DFT results

Calculations on atomic I adsorbed on Al-terminated Al3Ta(110) with detailed balance with unit sticking on r²SCAN+rVV10//rev-vdW-DF2 (remark: the same calculation in rev-vdW-DF2 missed its lab check on binding energies) yield a log10(k<sub>d</sub>/s⁻¹) for desorption at 200 °C of -16.7, a log10(k<sub>d</sub>/s⁻¹) for desorption at 300 °C of -11.4 and a log10(k<sub>d</sub>/s⁻¹) for desorption at 400 °C of -7.7.

With detailed balance with unit sticking on optB88-vdW//rev-vdW-DF2, we obtain for AlI on Al/Co-terminated CoAl(110) (remark: the same calculation in rev-vdW-DF2 missed its lab check on binding energies) a log10(k<sub>d</sub>/s⁻¹) for desorption at 200 °C of -14.9, a log10(k<sub>d</sub>/s⁻¹) for desorption at 300 °C of -9.5 and a log10(k<sub>d</sub>/s⁻¹) for desorption at 400 °C of -5.7.

Calculations on c-CH(CH<sub>2</sub>CH<sub>3</sub>)CH<sub>2</sub>CH<sub>2</sub>CH<sub>2</sub>CH<sub>2</sub> on NiAl(110) with mixed Al/Ni termination with detailed balance with unit sticking on optB88-vdW//rev-vdW-DF2 (remark: the same calculation in rev-vdW-DF2 missed its lab check on binding energies) yield a log10(k<sub>d</sub>/s⁻¹) for desorption at 200 °C of 9.7, a log10(k<sub>d</sub>/s⁻¹) for desorption at 300 °C of 10.9 and a log10(k<sub>d</sub>/s⁻¹) for desorption at 400 °C of 11.6.

With detailed balance with unit sticking on r²SCAN+rVV10//rev-vdW-DF2, we obtain for HiPr-amd adsorbed on Si-terminated NiSi2(111) (HiPr-amd: N,N'-diisopropylacetamidine) (remark: the same calculation in rev-vdW-DF2 missed its lab check on binding energies) a log10(k<sub>d</sub>/s⁻¹) for desorption at 200 °C of 3.3, a log10(k<sub>d</sub>/s⁻¹) for desorption at 300 °C of 6.1 and a log10(k<sub>d</sub>/s⁻¹) for desorption at 400 °C of 8.0.

Calculations on NiCp2 adsorbed on Ni/Si-terminated NiSi(010) (axes b < a < c) with detailed balance with unit sticking on r²SCAN+rVV10//rev-vdW-DF2 (remark: the same calculation in rev-vdW-DF2 missed its lab check on binding energies) yield a log10(k<sub>d</sub>/s⁻¹) for desorption at 200 °C of -2.5, a log10(k<sub>d</sub>/s⁻¹) for desorption at 300 °C of 1.2 and a log10(k<sub>d</sub>/s⁻¹) for desorption at 400 °C of 3.8.

Calculations on SiCl2I2 adsorbed on Si-terminated Mo3Si(110) with detailed balance with unit sticking on rev-vdW-DF2 (remark: this method missed its lab check on binding energies) yield a log10(k<sub>d</sub>/s⁻¹) for desorption at 200 °C of -4.7, a log10(k<sub>d</sub>/s⁻¹) for desorption at 300 °C of -0.9 and a log10(k<sub>d</sub>/s⁻¹) for desorption at 400 °C of 1.7.

Calculations on SiI<sub>3</sub>OCH(CH<sub>3</sub>)<sub>2</sub> on Si-terminated C54-TiSi<sub>2</sub>(111) with detailed balance with unit sticking on optB88-vdW//rev-vdW-DF2 (remark: the same calculation in rev-vdW-DF2 missed its lab check on binding energies) yield a log10(k<sub>d</sub>/s⁻¹) for desorption at 200 °C of 8.6, a log10(k<sub>d</sub>/s⁻¹) for desorption at 300 °C of 10.2 and a log10(k<sub>d</sub>/s⁻¹) for desorption at 400 °C of 11.3.

Calculations on Al(N(CH3)2)(CH3)2 adsorbed on Mo(111) with detailed balance with unit sticking on RPBE//rev-vdW-DF2 (remark: the same calculation in rev-vdW-DF2 missed its lab check on binding energies) yield a log10(k<sub>d</sub>/s⁻¹) for desorption at 200 °C of -1.5, a log10(k<sub>d</sub>/s⁻¹) for desorption at 300 °C of 2.1 and a log10(k<sub>d</sub>/s⁻¹) for desorption at 400 °C of 4.7.